Calculated properties

| compound | method | result |
|---|---|---|
| TiN(100) grown on MgBr2(0001) | r2SCAN+rVV10 | minimum distance across the interface d_min 3.28 angstrom; interface dipole 0.255 eV |
| NdCd(110) grown on Sb2Te3(0001) | r2SCAN+rVV10 | minimum distance across the interface d_min 2.72 angstrom; interface dipole -0.783 eV |
| MoP(10-11) grown on CdO(100), coincidence cell 2 | r2SCAN+rVV10 | minimum distance across the interface d_min 2.14 angstrom; interface dipole 0.528 eV |
| VP(10-10) grown on AlN(10-10) | r2SCAN+rVV10 | minimum distance across the interface d_min 1.78 angstrom; interface dipole 1.08 eV |
| TaS2(0001) grown on SrSe(100) | r2SCAN+rVV10 | minimum distance across the interface d_min 3.17 angstrom; interface dipole 1.39 eV |
| IrO2(100) grown on MgSb2O6(100) | r2SCAN+rVV10 | minimum distance across the interface d_min 1.99 angstrom; interface dipole -0.445 eV |
| ZnSe(100) grown on GaAs(100), coincidence cell 2 | r2SCAN+rVV10 | minimum distance across the interface d_min 2.39 angstrom |
| MgSb2O6(001) grown on trigonal SiO2(01-11), coincidence cell 2 | r2SCAN+rVV10 | minimum distance across the interface d_min 1.66 angstrom |
| P63/mmc Tm(0001) on P63mc AlN(10-10), fit 3 | r2SCAN+rVV10 | minimum distance across the interface d_min 2.40 angstrom; interface dipole 0.0530 eV |
| RbCl(110) grown on IrSb3(110) | r2SCAN+rVV10 | minimum distance across the interface d_min 2.55 angstrom |
| P-3m1 ZrTe2(0001) on P-3m1 SnS2(0001) | r2SCAN+rVV10 | minimum distance across the interface d_min 3.58 angstrom; interface dipole -0.179 eV |
| Au(111) grown on LiOH(001) | r2SCAN+rVV10 | minimum distance across the interface d_min 2.54 angstrom; interface dipole 0.963 eV |